tetragonal platinum dibismuthide(100) (space group #139), 10.2 Å thick film; WC; vacuum work function: 4.37 eV
orthorhombic titanium(II) selenide(001) (space group #62), 9.4 Å thick film; PBE; vacuum work function: 3.94 eV
TlI (space group Cmcm), sheet, 3 layers; HSE06@PBE; theoretical bandgap: 2.73 eV; vs experiment: bulk TlI (Cmcm): band gap 2.8 eV
Li2Ag2Sn2SbAs3 (space group Fmm2); PBE; D_calc: 5.442 g cm⁻³; ⟨dNN⟩: 2.681 angstrom; lattice parameter a: 8.967 angstrom; b: 9.099 angstrom; c-axis lattice parameter: 12.17 angstrom; mean Sb–neighbor distance (6 nearest neighbors): 2.868 angstrom
zinc-blende Sn0.5Ge0.5; WC; DOS within ~0.4 eV of EF: 0.087 states/eV per atom
rhombohedral Zn7S4Se2Te (space group #160), indium dopant on a zinc site (In_Zn) (site 5 of 7), on 1 of 21 sublattice sites; r2SCAN; lattice parameter a: 3.959 angstrom; c-axis lattice parameter: 68.41 angstrom; avg. dopant–NN distance (4 neighbors): 2.704 angstrom; change in average atomic volume: 2.057 %
tetragonal ordered Sn0.5Si0.5O2(100) (space group #82), 10.5 Å thick film; PBEsol; conduction band minimum below the vacuum level: 5.38 eV
orthorhombic ordered Sc0.6In0.4N (space group #71); PBEsol (remark: doubtful); average high-frequency dielectric constant: 9.533; n∞ (orientational average): 3.087
Mo3SeS5, two-dimensional (2D) nanosheet; HSE06@PBE; theoretical bandgap: 2.14 eV
orthorhombic Al2NiPt(100) (space group #31), 8.3 Å thick film; PET-OMat-S (machine-learned potential); surface energy: 1.57 J/m²
rhombohedral Al3GaPAs3(11-20) (space group #160), 6.0 Å thick film; PET-MAD-S 1.6 (machine-learned potential); surface energy: 0.87 J/m²
rhombohedral Pb2CdHg2Ni(11-20) (space group #166), 9.3 Å thick film; MACE-MPA-0 (machine-learned potential); surface energy: 0.36 J/m²
FeB-type titanium monosilicide(100) (space group #62), 13.1 Å thick film; PW91; DOS within ~0.2 eV of EF: 0.528 states/eV per atom
orthorhombic MoNb7N8 (space group #25); PBEsol; DOS within ~0.4 eV of EF: 0.226 states/eV per atom
triclinic TaYBr7Cl (space group #1); LDA (remark: doubtful); directionally averaged hole effective mass (harmonic mean): 1.548 m_0
tetragonal ordered Sc0.75In0.25N (space group #139); HSE06; theoretical maximum bandgap in the neighbourhood of the Fermi energy: 1.600 eV; theoretical gap between the highest occupied and lowest unoccupied levels: 1.600 eV
orthorhombic WTi(010) (space group #65), 9.0 Å thick film; r²SCAN+rVV10; DOS within ~0.2 eV of EF: 1.345 states/eV per atom
monoclinic tricobalt tetraselenide (space group #12); rSCAN; DOS within ~0.2 eV of EF: 0.460 states/eV per atom; spin polarization near EF: -3.02 %; maximum spin magnetic moment on a single atom: 1.156 μB
Mo3TaN4, (10-10)-cut slab, roughly 7 Å in thickness, outermost N sites occupied by As; PBE; vacuum work function: 5.02 eV
monoclinic ordered In0.8Al0.2Sb (space group #8); r2SCAN; lattice parameter a: 15.17 angstrom; b: 4.584 angstrom; c-axis lattice parameter: 11.20 angstrom
monoclinic ordered GeSe0.5S1.5 (space group #8); r²SCAN+D3(BJ) (remark: doubtful: it includes the strain energy of another functional's geometry); ΔEf: -0.40 eV atom⁻¹
monoclinic ZnCd3Se2Te2(010) (space group #8), 4.4 Å thick film; PW91; conduction band minimum below the vacuum level: 3.39 eV
rhombohedral Zn2NCl (space group #160), two-dimensional (2D) nanosheet, thickness of 2 layers; LDA (remark: doubtful: the k-mesh, or the interpolation on it, may be too coarse); vacuum work function: 4.11 eV
β-SrSi2 (space group I41/amd), (100) surface, 8.8 Å film; optB88-vdW; surface energy: 0.91 J/m²